Calculated properties

Sb2SiZn in No. 122 | LDA (remark: doubtful: it includes the strain energy of another functional's geometry) | E_form 0.06 eV/atom
AsMo in No. 187 | HSE06 (remark: doubtful: it includes the strain energy of another functional's geometry) | E_form -0.32 eV/atom
HfTiBr3Cl3 in P31m, 3 + 3 superlattice | rev-vdW-DF2 (remark: doubtful) | E_form -1.72 eV/atom
BaCsSb in No. 129 | PBEsol | E_form -0.77 eV/atom
InTi2 in No. 63 | PBEsol | E_form -0.20 eV/atom
Nb6TeS in Pm-3, 1 + 1 superlattice | PET-OMAD-S (machine-learned potential) | E_form -0.20 eV/atom
Ga4LaPt4Y in No. 99, 1 + 1 superlattice | SevenNet-0 (machine-learned potential) | E_form -0.98 eV/atom
HfSc2Au in P4/mmm | r²SCAN | E_form -0.40 eV/atom
AgCeGe in No. 186 | r²SCAN (remark: doubtful: it includes the strain energy of another functional's geometry) | E_form -0.54 eV/atom
Ge4MoV in No. 67, 2 + 2 superlattice | HSE06 | E_form -0.15 eV/atom
cubic Laves phase LaOs2 | HSE06 | E_form 0.05 eV/atom
C2CoSc in No. 38 | PBEsol | E_form -0.41 eV/atom
BrClNP in No. 8, 1 + 1 superlattice | MS1 (remark: doubtful: it includes the strain energy of another functional's geometry) | E_form -0.53 eV/atom
CdNd in No. 221 | r²SCAN (remark: doubtful: the cells may be in different spin or electronic states, so their differences needn't come from the stated change) | E_form -0.32 eV/atom
FePtNi2 in I-4m2 | PBEsol | E_form -0.14 eV/atom
NbNi2 in No. 71 | rMS-RPBEl (remark: doubtful: it includes the strain energy of another functional's geometry) | E_form -0.24 eV/atom